We ran r2SCAN meta-GGA on neutral antisite boron on the iron sublattice (B<sub>Fe</sub>) (next to 4 B, 1 Co, 3 Fe and 7 Ni) in Fe<sub>4</sub>CoNi<sub>3</sub>B<sub>4</sub> (space group Amm2) (36 atoms per supercell, pure elements as reference) and found that its formation energy E<sub>f</sub> is 1.74 eV.
We ran DFT-LDA on neutral antisite molybdenum on the selenium sublattice (Mo<sub>Se</sub>) (site 4 of 4) in Mo<sub>4</sub>SSe<sub>4</sub>Te<sub>3</sub> (space group Cm) (24-atom supercell) and found that its total spin moment per cell is 2 μB and its largest single-site spin moment (m<sub>max</sub>) is 1.765 μB.
When a nanosheet of HfTaTi<sub>2</sub>Se<sub>8</sub> (space group C2/m) (2 monolayers) is calculated with HSE06+D3(BJ), the calculated energy gap is 0.00 eV.
We ran HSE12 on a sheet of As2O3 (space group P21) (1 layer) and found that its calculated minimum vertical band gap is 5.615 eV. As measured, bulk As2O3 (monoclinic, P21/c) has a band gap of 4.0 eV.
When Sr<sub>2</sub>Na<sub>4</sub>SeS<sub>3</sub> (space group Cm) is calculated with BEEF-vdW, the formation energy referenced to the P-3m1 phases of SrNa<sub>2</sub>S<sub>2</sub> and SrNa<sub>2</sub>Se<sub>2</sub> is 4.658 meV atom⁻¹.
We ran HSE06 hybrid DFT on a (101) slab of Th<sub>2</sub>Ge (~12 Å thick, outermost Ge replaced by Zn) and found that its vacuum work function is 3.12 eV.
When a nanosheet of Ga<sub>2</sub>SeS (space group P-3m1) (number of layers: 1) is calculated with GLLB-SC, the calculated energy gap is 3.66 eV.
We ran DFT (PBEsol) on K<sub>4</sub>In<sub>4</sub>AsP<sub>3</sub> (space group P1) (remark: doubtful: it relaxed to a cell whose proportions differ from the given one's by over 8%) and found that its average volume per atom is 28.9 Å^3/atom.
We ran HSE06 hybrid DFT on a HfMoO<sub>4</sub>(100) slab (space group Cmmm) (10.0 Å thin film) and found that its net spin moment is 0.33 μB/atom.
When the (11-20) surface of BaOsF6 (space group R-3) (11.2 Å film) is calculated with HSE06 hybrid DFT, the valence band maximum below the vacuum level is 6.65 eV.
We ran HSE06 hybrid DFT on the neutral sulfur vacancy (V<sub>S</sub>) (site 3 of 3) in Cd<sub>8</sub>S<sub>3</sub>Se<sub>5</sub> (space group P3m1) (48-atom supercell) and found that its average displacement of first-nearest-neighbor atoms away from the defect site is -0.318 angstrom and its largest displacement of a host atom is 0.778 angstrom.
We ran r2SCAN meta-GGA on the neutral palladium vacancy (V<sub>Pd</sub>) (next to 2 Au, 8 Pd and 2 Zn) in Pd<sub>6</sub>AuZn (space group P4/mmm) (32-atom supercell) and found that its DOS within ~0.4 eV of E<sub>F</sub> is 0.871 states/eV per atom.